Crystal & Space group & Theory & Result \\
\hline
C$_{22}$H$_{12}$MnO$_{8}$ & P$\bar{1}$, triclinic & r2SCAN+rVV10 & average Bader volume per Mn atom 9.8 Å^3; average Bader volume per H atom 5.5 Å^3; average Bader volume per C atom 9.5 Å^3; average Bader volume per O atom 15.3 Å^3 \\
HfTaCo & Fmmm & r2SCAN meta-GGA & average Bader volume per Hf atom 15.1 Å^3; average Bader volume per Ta atom 18.0 Å^3; average Bader volume per Co atom 15.8 Å^3 \\
La8AgGa2 & C2/m & r2SCAN meta-GGA & average Bader volume per La atom 30.5 Å^3; average Bader volume per Ag atom 34.0 Å^3; average Bader volume per Ga atom 33.7 Å^3 \\
KMgIrCl$_{6}$ & P$\bar{3}$1c, trigonal & r2SCAN+rVV10 & average Bader volume per K atom 21.7 Å^3; average Bader volume per Mg atom 5.5 Å^3; average Bader volume per Ir atom 14.8 Å^3; average Bader volume per Cl atom 30.3 Å^3 \\
ZnVP2O7 & P-1 & r2SCAN+U & average Bader volume per Zn atom 9.8 Å^3; average Bader volume per V atom 10.6 Å^3; average Bader volume per P atom 2.7 Å^3; average Bader volume per O atom 13.7 Å^3 \\
C$_{19}$H$_{16}$CrO$_{3}$Si & P$\bar{1}$, triclinic & r2SCAN+rVV10 & average Bader volume per Cr atom 8.9 Å^3; average Bader volume per H atom 6.8 Å^3; average Bader volume per Si atom 4.4 Å^3; average Bader volume per C atom 12.0 Å^3; average Bader volume per O atom 19.8 Å^3 \\
Hf$_{2}$TiN & Immm, orthorhombic & r2SCAN meta-GGA & average Bader volume per Hf atom 19.3 Å^3; average Bader volume per Ti atom 14.3 Å^3; average Bader volume per N atom 12.0 Å^3 \\
CoRuAs$_{4}$ & P2/m, monoclinic & r2SCAN meta-GGA & average Bader volume per Co atom 11.0 Å^3; average Bader volume per Ru atom 15.5 Å^3; average Bader volume per As atom 17.5 Å^3 \\
KMo$_{2}$O$_{2}$Cl$_{7}$ & C2/c, monoclinic & r2SCAN+U+rVV10 & average Bader volume per K atom 19.6 Å^3; average Bader volume per Mo atom 11.7 Å^3; average Bader volume per O atom 17.9 Å^3; average Bader volume per Cl atom 30.5 Å^3 \\
Pr$_{4}$Ga$_{2}$O$_{9}$ & P2$_{1}$/c, monoclinic & r2SCAN meta-GGA & average Bader volume per Pr atom 18.0 Å^3; average Bader volume per Ga atom 9.8 Å^3; average Bader volume per O atom 16.5 Å^3 \\
PbZn$_{4}$SiTeO$_{10}$ & Pnma, orthorhombic & r2SCAN meta-GGA & average Bader volume per Pb atom 21.0 Å^3; average Bader volume per Zn atom 10.3 Å^3; average Bader volume per Si atom 2.8 Å^3; average Bader volume per Te atom 8.5 Å^3; average Bader volume per O atom 13.7 Å^3 \\
Ca6Au2NS & P21/c & r2SCAN+rVV10 & average Bader volume per Ca atom 15.4 Å^3; average Bader volume per Au atom 51.1 Å^3; average Bader volume per N atom 21.2 Å^3; average Bader volume per S atom 32.0 Å^3 \\
K2TiTeO6 & R3 & r2SCAN meta-GGA & average Bader volume per K atom 18.4 Å^3; average Bader volume per Ti atom 7.1 Å^3; average Bader volume per Te atom 8.9 Å^3; average Bader volume per O atom 15.6 Å^3 \\
Ba(N$_{3}$)Cl & P2$_{1}$/m, monoclinic & r2SCAN meta-GGA & average Bader volume per Ba atom 25.2 Å^3; average Bader volume per N atom 14.0 Å^3; average Bader volume per Cl atom 30.2 Å^3 \\
CaY3Cu4 & R-3m & r2SCAN meta-GGA & average Bader volume per Ca atom 14.0 Å^3; average Bader volume per Y atom 17.0 Å^3; average Bader volume per Cu atom 25.6 Å^3 \\
AgBS$_{4}$O$_{14}$ & P2$_{1}$/c, monoclinic & r2SCAN meta-GGA & average Bader volume per Ag atom 19.5 Å^3; average Bader volume per B atom 1.2 Å^3; average Bader volume per S atom 3.9 Å^3; average Bader volume per O atom 16.4 Å^3 \\